Calculated properties

Mn₂Pd₃Ag₆ (space group #12); DFT (r2SCAN); density of states within about 0.4 eV of the Fermi energy 0.342 states/eV per atom; spin polarization around the Fermi energy -18.60 %; largest atomic spin magnetic moment 4.404 Bohr magnetons
(010) TiTaMo₄ surface (space group #65), 14.3 Å slab; PET-OMat-S (machine-learned potential); surface energy per unit area 3.6 J/m^2
MgV₂O₄ (space group #74), Sb-on-Mg substitution (Sb_Mg), 1 out of 4; DFT (r2SCAN); substitution energy E_sub 6.6 eV
(101̄0) Y₂Fe₃Si surface (space group #194), 13.2 Å slab; PET-OMat-S (machine-learned potential); surface energy per unit area 1.2 J/m^2
(001) potassium hexabromoiridate surface (space group #12), 5.9 Å slab; SevenNet-0 (machine-learned potential) (remark: doubtful); surface energy per unit area 0.0 J/m^2
SnGeSe2Te2 (space group P1); DFT (PBEsol); V/N 32 Å³ per atom
(112̄0) CrWCN surface (space group #156), 7.0 Å slab; DFT (r2SCAN); density of states within about 0.2 eV of the Fermi energy 0.430 states/eV per atom
YZr5In6 (space group Immm), (001) surface, 13.4 Å film; optPBE-vdW (remark: doubtful: it includes the strain energy of another functional's geometry); surface energy per unit area 1.3 J/m^2
(0001) VSn₂ surface (space group #180), 12.1 Å slab; DFT (PBEsol) (remark: doubtful); calculated Eg 0.0 eV
(110) VRu₂Ga surface (space group #225), 4.2 Å slab; DFT (r2SCAN); average nearest-neighbor distance 2.390 Å; slab thickness between the outermost nuclei 2.632 Å; minimum atomic pair distance r_min 2.315 Å
InAlS₂ (space group #12), N-on-S substitution (NS) (2-fold site), 1 out of 16; DFT (LDA) (remark: doubtful: it includes the strain energy of another functional's geometry); substitution energy E_sub 1.5 eV
FeRh2Pt (space group P4/mmm), neutral Fe-on-Pt antisite, 32-atom cell, from the pure elements; r2SCAN+rVV10; formation energy 0.7 eV
Al8PAs6Sb (space group Pmm2), Si substituting for P, 1 in 4; PBEsol+D3(BJ) (remark: doubtful: it includes the strain energy of another functional's geometry); substitution energy E_sub 2.2 eV
(112̄0) strontium hexafluorogermanate surface (space group #166), 3.6 Å slab; HSEsol; calculated minimum direct band gap 8.513 eV
Hg2ZnSTe2 (space group P3m1), (11-20) surface, 6.5 Å film; DFT (r2SCAN); calculated minimum direct band gap 1.261 eV
(110) Ti₂TaRh₃ surface (space group #123), 8.2 Å slab; BEEF-vdW (remark: doubtful: it includes the strain energy of another functional's geometry); surface energy per unit area 2.1 J/m^2
Ti3TaC3 (space group Cmcm); HSEsol; calculated Eg 0.0 eV
Pd3Pt3AlIn (space group C2/m); DFT (PBEsol); compression modulus 210 GPa
(100) RhAu₃Cu₄ surface (space group #12), 8.0 Å slab; r2SCAN+SOC; work function Φ 4.9 eV
GaSnTe (space group #166), atomically thin sheet, 2-layer; vdW-DF-cx; density of states within about 0.2 eV of the Fermi energy 0.113 states/eV per atom
Hf2Pt2S3Se5 (space group Cm), sheet, 1 layer; HSE06+D3 (remark: doubtful); VBM depth below vacuum 6.1 eV
TaNi₂Te₂ (space group #62), atomically thin sheet, 2-layer; HSE12s; density of states within about 0.2 eV of the Fermi energy 0.337 states/eV per atom
Ta2NbWSi8 (space group P2/m), neutral Ta vacancy (site 1 of 2), 24-atom cell, from the pure elements; MACE-MPA-0 (machine-learned potential); formation energy 3.4 eV
Sc₄Sb₃Se (space group #65), neutral Sb on the Sc site (SbSc) (next to 4 Sb and 2 Se), periodic cell with 32 atoms; DFT (r2SCAN); average outward movement of the atoms coordinating the defect site 0.092 Å; largest atomic shift in the host crystal 0.164 Å